Task: estimate the Stillinger-Weber (force field) result for ordered Cd0.375Zn0.625Se0.5Te0.5 in No. 160 (uniaxial strain ∥ [0001]: -1.5%).
Answer: volume per atom 27.1 A^3/atom

Q: What does hybrid DFT (HSE06) give for Ti2MnPt2CuIn2 in No. 115 (in the Ti2MnPt2CuAl2 lattice)?
A: The theoretical bandgap energy is 0.00 eV.

Task: estimate the DFT-PBEsol result for Y3PdIn5 in P-62m.
Answer: bulk modulus B0 79 GPa

Task: estimate the rVV10 result for C10H6Ga2F4N4 in No. 12 (uniaxial strain ∥ [001]: +3%).
Answer: strain-induced change in total energy 0.206 meV/atom and uniaxial stress (tension positive) 0.192 GPa

Task: estimate the PBEsol+D3 result for NaLuTe2 in P-6m2.
Answer: N(E) within ~0.4 eV of EF 0.425 states/eV per atom

Task: estimate the hybrid DFT (HSE06) result for Ag2NiPbO4 in P2/m (remark: not the ground state).
Answer: formation enthalpy -0.71 eV/atom

Q: What does hybrid DFT (HSE06) give for Pb3Sn2SSe4 in No. 160?
A: The theoretical bandgap energy is 0.34 eV.

Task: estimate the Stillinger-Weber (force field) result for Zn4Hg3Se3Te4 in No. 160.
Answer: bulk modulus B0 54 GPa

Q: What does PET-OMat-S (machine-learned potential) give for La2PdPtIn2N2 in P21/m?
A: The formation enthalpy is -0.77 eV/atom.

Q: What does DFT (r2SCAN) give for the Au-Mg compound Au8Mg3 in No. 12?
A: The calculated density is 14.39 g/cc, the mean NN distance is 2.848 Å, the a-axis lattice constant is 9.375 Å, the lattice parameter b is 4.011 Å, the lattice parameter c is 10.45 Å and the interaxial angle β in the conventional cell is 104.4 degrees.

Q: What does DFT-PBEsol give for Mg4Ti4FeRu3Ni4 in No. 215?
A: The volume per atom is 13.5 A^3/atom.

Task: estimate the PET-OMat-S (machine-learned potential) result for Pt7Ni4 in P-1.
Answer: volume per atom 14.0 A^3/atom